Computed values

Q: What does r2SCAN molecular dynamics give for one impact of a neutral 25 eV Ar atom on β-Si3N4(0001) covered with OH (6.0 nm⁻²) and NH (6.0 nm⁻²) (incidence angle 0° from the normal, closest approach of the incident line 1.51 Å to H 1.1 Å up and 0.44 Å to H 0.5 Å up from the top, substrate temperature 0 K, depths taken below the uppermost host atom, with negative values above it) (remark: one trajectory, not a mean)?
A: The depth of the projectile (at 1.2 fs) is -3.66 Å, the depth of the projectile (at 7.1 fs) is -3.01 Å, the depth of the projectile (at 13 fs) is -2.36 Å, the depth of the projectile (at 19 fs) is -1.74 Å, the depth of the projectile (at 24.9 fs) is -1.24 Å and the depth of the projectile (at 26.6 fs) is -1.13 Å.

Q: What does r2SCAN+rVV10 give for a freestanding AlN thin film with (0001) orientation and 7 cation layers derived from the wurtzite structure (P63mc) (2×2 cell of 33 Å², terminated by 3 OH⁻ (positive face) and 3 H⁺ (negative face), with 1 Al replaced by Lu in the surface cation layer at the negative face) (remark: this method missed its lab check)?
A: The segregation energy from the film's middle (negative if favorable) is 0.137 eV per Lu.

Q: What does LAK on r2SCAN geometries give for cubic SrTiO3 (Pm-3m) with Ta at 12.5% of the Ti positions and a dopant density of 2.1 × 10²¹ /cm³ (periodic charge-neutral doping, pristine r2SCAN lattice constants, SOC not included) (remark: the same calculation in HSE06 missed its lab check; forms that distort the whole host were lower)?
A: The calculated change in the band gap on doping (between the host-like band edges) is 0.261 eV.

Q: What does RPBE//rev-vdW-DF2 give for acac dissociation from adsorbed Ir(acac)(CO)2 into Ir(CO)2* + acac* on H-precovered Ir(211) (5.5 H/nm²) (1.82 nm² cell, acac: acetylacetonate) (remark: an adsorbed state may be short-lived)?
A: The activation barrier from the adsorbed reactant is 0.12 eV.

Q: What does r²SCAN give for In and Lu co-doped wurtzite AlN (8.33% and 8.33% of cation sites, respectively) (zero external stress, single Al40In4Lu4N48 SQS cell, concerted ferroelectric switching via layered hexagonal geometry) (remark: the same calculation in r2SCAN+rVV10 missed its lab check; real films switch at far lower fields)?
A: The intrinsic coercive field from the path's steepest slope (forward) is 32.1 MV/cm and the intrinsic coercive field from the path's steepest slope (backward) is 31.3 MV/cm.

Q: What does r2SCAN molecular dynamics give for one impact of a neutral 25 eV He atom on bare W(100) (incident along the normal, on a line that passes 1.21 Å from W at the top and 1.58 Å from W at the top, slab at 0 K, depths below the host's highest atom, negative above it) (remark: one trajectory, not a mean)?
A: The kinetic energy of the slab (at 0.4 fs) is 0.00 eV, the kinetic energy of the slab (at 2.3 fs) is 0.00 eV, the kinetic energy of the slab (at 4.1 fs) is 0.00 eV, the kinetic energy of the slab (at 6 fs) is 0.00 eV, the kinetic energy of the slab (at 8 fs) is 0.01 eV and the kinetic energy of the slab (at 10.3 fs) is 0.13 eV.

Q: What does LAK on r2SCAN geometries give for an O atom (bonded to 1 In and 3 Zn; 3.34 Å from the defect) at an O vacancy with one H 4.2 Å away (charge -1; as H on metal; the missing O was bonded to 4 Zn; the metals nearest to the vacant site are Zn at 1.5 Å, Zn at 1.7 Å, In at 2.1 Å, Zn at 2.7 Å and Zn at 3.3 Å) in amorphous In-Ga-Zn oxide (In:Ga:Zn = 1:1:4) (remark: such values missed their lab check; a learned potential made the glass; it may ionize in a larger cell; metals trap two of the electrons, and in HSE06 such forms are almost never as stable as charge +1)?
A: The quadrupole coupling C_Q of ¹⁷O is 2.78 MHz.

Task: estimate the r²SCAN result for an O atom (bonded to 4 In; 3.36 Å from the defect) at interstitial H (charge -1; as a hydroxyl; nearest metals In at 2.5 Å, In at 2.6 Å, In at 2.7 Å, In at 2.9 Å and In at 3.0 Å) in a-In2O3 (remark: not checked against measurements; a learned potential made the glass; it may ionize in a larger cell; metals trap two of the electrons, and in HSE06 such forms are almost never as stable as charge +1; without the cell's charged background, about 0.2 eV higher per unit of positive charge; with the core hole its sign may differ).
Answer: initial-state O 1s binding-energy shift (relative to its element's mean in the defect-free film) 0.00 eV and initial-state O 1s binding-energy shift (relative to the same atom without the defect) -0.02 eV